Simulation summary

Formula  Space group  System  Functional  Remark  Result  lab value
Ge2 Si5 Sn1  P-42m  -  DFT (PBEsol)  -  elastic constant C44 61.72 GPa; Poisson's ratio (Hill average) 0.232; Vickers hardness (empirical estimate) 7.667 GPa; longitudinal speed of sound in a polycrystal 6.212 km/s; transverse speed of sound in a polycrystal 3.670 km/s; elastic Debye temperature 430.3 K  -
MgCdSn2F12  I4/mmm  -  r2SCAN meta-GGA  -  volume 17.6 Å³ per atom  -
TiNi4Al5  P4/mmm  Co substituting for Ni (site 2 of 2), 1 in 16  HSE06 hybrid DFT  -  density of states within about 0.4 eV of the Fermi level 0.374 states/eV per atom  -
BiAsSe  Pnma  (110) surface, 3.5 Å film  r2SCAN+D3(BJ)-ATM+SOC  -  electron affinity 4.80 eV  -
PtSnS  Pca21  (100) surface, 9.2 Å film  DFT (PBEsol)  -  electron affinity 4.54 eV  -
Co14 Ir1 Pt1  P4/mmm  neutral missing Co atom (v_Co) (site 2 of 5), 32-atom cell, from the pure elements  PET-OMat-S (machine-learned potential)  -  defect formation energy 1.87 eV  -
Bi2 Ge1 Te4  R-3m  -  vdW-DF3-opt2  -  theoretical widest gap near the Fermi level 0.530 eV; theoretical gap between filled and empty levels 0.530 eV  band gap = 0.19 eV (trigonal)
Br3 Fr1 Sn1  Pm-3m  neutral missing Fr atom (v_Fr), 35-atom cell, from the pure elements  HSE06 hybrid DFT  doubtful: it includes the strain energy of another functional's geometry  defect formation energy 3.55 eV  -
(100)-oriented Co7 V3 surface  C2/m  6.2 Å film  r2SCAN meta-GGA  doubtful  surface energy 2.30 J/m²  -
(110)-oriented Ag1 Rh2 Zn3 surface  P4/mmm  8.6 Å film  HISS  doubtful: it includes the strain energy of another functional's geometry  surface energy 1.57 J/m²  -
(110)-oriented Al1 La2 Mg1 surface  Fm-3m  10.8 Å film  SevenNet-l3i5 (machine-learned potential)  -  surface energy 0.54 J/m²  -
Cr1 Rh8  -  (100) slab, about 8 Å thick ({110} on the underlying cubic axes)  HSE06 hybrid DFT  -  density of states within about 0.2 eV of the Fermi level 0.879 states/eV per atom  -